Computed values

## monoclinic AgAu$_{3}$Ga (space group P2$_{1}$/m)
r²SCAN results
unscreened Drude plasma energy: 7.03 eV
smallest principal Drude plasma energy ħω_p: 6.55 eV
plasmonic quality factor −ε$_{1}$/ε$_{2}$ at 633 nm: 1.3
solar-weighted absorptance of an optically thick sample: 22 %
visible transmittance T$_{vis}$ at a film thickness of 10 nm: 30 %
spectral extent of optical hyperbolicity: 0.00 eV

## BaCoIrP2 (space group I-4m2)
r²SCAN results
unscreened Drude plasma energy: 4.07 eV
smallest principal Drude plasma energy ħω_p: 3.71 eV
lowest plasmon frequency: 13.47 eV
plasmonic quality factor −ε$_{1}$/ε$_{2}$ at 633 nm: 0.01
solar-weighted absorptance of an optically thick sample: 52 %
visible transmittance T$_{vis}$ at a film thickness of 10 nm: 42 %

## tetragonal Pd$_{15}$Sn$_{4}$Bi (space group P4/mmm)
r²SCAN results
unscreened Drude plasma energy: 2.31 eV
smallest principal Drude plasma energy ħω_p: 1.91 eV
plasmonic quality factor −ε$_{1}$/ε$_{2}$ at 633 nm: 0.28
solar-weighted absorptance of an optically thick sample: 35 %
visible transmittance T$_{vis}$ at a film thickness of 10 nm: 15 %
spectral extent of optical hyperbolicity: 0.00 eV

## orthorhombic Na$_{3}$Sr(O$_{2}$)$_{4}$ (space group Fmmm)
r²SCAN results
unscreened Drude plasma energy: 1.64 eV
smallest principal Drude plasma energy ħω_p: 1.04 eV
lowest plasmon frequency: 1.60 eV
extent of the optically clear region above the plasmon energy: 3.25 eV
solar-weighted absorptance of an optically thick sample: 63 %
visible transmittance T$_{vis}$ at a film thickness of 10 nm: 100 %

## V2Rh5Pt (space group Amm2)
r²SCAN results
unscreened Drude plasma energy: 4.42 eV
lowest plasmon frequency: 10.04 eV
solar-weighted absorptance of an optically thick sample: 31 %
visible transmittance T$_{vis}$ at a film thickness of 10 nm: 5 %
spectral extent of optical hyperbolicity: 0.00 eV
average imaginary part of the interband relative permittivity (800–2500 nm): 51

## orthorhombic PdAl$_{3}$ (space group Pnma)
r²SCAN results
unscreened Drude plasma energy: 5.69 eV
smallest principal Drude plasma energy ħω_p: 5.26 eV
lowest plasmon frequency: 16.97 eV
solar-weighted absorptance of an optically thick sample: 37 %
visible transmittance T$_{vis}$ at a film thickness of 10 nm: 15 %
spectral extent of optical hyperbolicity: 0.00 eV

## tetragonal LaScIn$_{2}$ (space group P4/mmm)
r²SCAN results
unscreened Drude plasma energy: 3.53 eV
smallest principal Drude plasma energy ħω_p: 2.91 eV
lowest plasmon frequency: 11.97 eV
plasmonic quality factor −ε$_{1}$/ε$_{2}$ at 633 nm: 0.07
solar-weighted absorptance of an optically thick sample: 41 %
visible transmittance T$_{vis}$ at a film thickness of 10 nm: 21 %

## cubic MnRuIrSn (space group F-43m)
r²SCAN results
unscreened Drude plasma energy: 4.10 eV
lowest plasmon frequency: 20.84 eV
solar-weighted absorptance of an optically thick sample: 50 %
visible transmittance T$_{vis}$ at a film thickness of 10 nm: 26 %
average imaginary part of the interband relative permittivity (800–2500 nm): 17

## cubic RuIrCuSi (space group F-43m)
r²SCAN results
unscreened Drude plasma energy: 6.00 eV
lowest plasmon frequency: 20.49 eV
solar-weighted absorptance of an optically thick sample: 39 %
visible transmittance T$_{vis}$ at a film thickness of 10 nm: 32 %
average imaginary part of the interband relative permittivity (800–2500 nm): 29

## ScAu4Si2 (space group Cmmm)
r²SCAN results
unscreened Drude plasma energy: 5.39 eV
smallest principal Drude plasma energy ħω_p: 4.89 eV
lowest plasmon frequency: 13.22 eV
plasmonic quality factor −ε$_{1}$/ε$_{2}$ at 633 nm: 0.21
solar-weighted absorptance of an optically thick sample: 37 %
visible transmittance T$_{vis}$ at a film thickness of 10 nm: 27 %

## tetragonal VMoCo$_{6}$ (space group P4/mmm)
r²SCAN results
unscreened Drude plasma energy: 3.60 eV
lowest plasmon frequency: 13.45 eV
plasmonic quality factor −ε$_{1}$/ε$_{2}$ at 633 nm: 0.08
solar-weighted absorptance of an optically thick sample: 31 %
visible transmittance T$_{vis}$ at a film thickness of 10 nm: 8 %
spectral extent of optical hyperbolicity: 0.00 eV

## tetragonal CaLaPd$_{5}$Si$_{2}$ (space group P4/mmm)
r²SCAN results
unscreened Drude plasma energy: 3.99 eV
smallest principal Drude plasma energy ħω_p: 3.46 eV
lowest plasmon frequency: 12.48 eV
plasmonic quality factor −ε$_{1}$/ε$_{2}$ at 633 nm: 0.19
solar-weighted absorptance of an optically thick sample: 42 %
visible transmittance T$_{vis}$ at a film thickness of 10 nm: 25 %